Calculated properties

When a (001) film of Ag2Cu3Al (about 13 Å thick (on the ordered crystal's own axes), with Ni for the outermost Ag) is calculated with hybrid DFT (HSE06), the electron work function is 4.51 eV.
When the P_N defect (site 2 of 2) in Al4Zr8CN3 (#164) (1 of 9 replaced) is calculated with DFT (LDA) (remark: doubtful: it includes the strain energy of another functional's geometry), the energy of substitution is 2.73 eV.
When the Al3AgLa3Ge2 (10-10) surface (#189) (12.6 Å thick) is calculated with DFT (PBEsol), the density of states within about 0.2 eV of the Fermi energy is 0.484 states/eV per atom.
When the (100) surface of Ir3Ni (I4/mmm) (5.6 Å film) is calculated with DFT (r2SCAN), the density of states within about 0.2 eV of the Fermi energy is 1.397 states/eV per atom.
We ran AM05 on a neutral Se-on-S antisite in FeSeS (P213) (24-atom cell, from the pure elements) (remark: doubtful: it includes the strain energy of another functional's geometry) and found that its formation energy is 0.18 eV.
When Bi2Sc3ZrLa4Sb2 (#5) is calculated with DFT (r2SCAN), the ρ is 6.801 g cm⁻³, the average nearest-neighbor distance is 3.156 angstrom, the lattice parameter a is 6.450 angstrom, the lattice constant b is 16.94 angstrom, the unit cell dimension c is 6.449 angstrom and the β (conventional cell) is 90.51 °.
We ran hybrid DFT (HSE06) on the (11-20) surface of FeCo3Ni2 (P3m1) (4.9 Å film) (remark: doubtful) and found that its electron work function is 4.13 eV.
When a (100) film of PdPb2 (about 14 Å thick, with Ge for the outermost Pb) is calculated with DFT (PBEsol) (remark: doubtful), the density of states within about 0.2 eV of the Fermi energy is 0.633 states/eV per atom.
We ran DFT (PBEsol) on the Nb3B2 (101) surface (#127) (5.8 Å thick) and found that its calculated energy band gap is 0.00 eV. In the lab, bulk Nb3B2 (P4/mbm) shows a band gap of 0 eV (metallic, no gap).
We ran DFT (PBEsol) on Zn5Pd (#38) and found that its formation energy per atom is -0.21 eV/atom.
We ran DFT (r2SCAN) on InTl2Hg3Y3Mg3 (#44) and found that its V/N is 23.8 Å³ per atom.
When the Re_Mn defect in Ir7Mn4Ge6 (#229) (1 of 8 replaced) is calculated with hybrid DFT (HSE06) (remark: not the ground state; doubtful: it includes the strain energy of another functional's geometry), the energy of substitution is 2.33 eV.
When PbSrBaS4 (#11) is calculated with DFT (r2SCAN), the strong-absorption onset (α = 10 μm⁻¹) is 2.577 eV, the reflectivity at 589 nm is 20.95 %, the index of refraction at 589 nm is 2.651, the extinction coefficient at 589 nm is 0.289, the index of refraction at 193 nm is 2.058 and the extinction coefficient at 193 nm is 1.614.
When Ra2PdO3 (Immm) is calculated with DFT (LDA), the density of states within about 0.2 eV of the Fermi energy is 0.215 states/eV per atom.
We ran SOGGA on a thin (110)-oriented layer of Co2TiSi (≈8 Å thick, Co → Fe substitution at the outermost Co sites) and found that its calculated energy band gap is 0.00 eV.
When the (110) surface of Ta3Mo4Cr (P4/mmm) (8.9 Å film) is calculated with DFT (PBEsol), the specific surface energy is 2.93 J/m^2.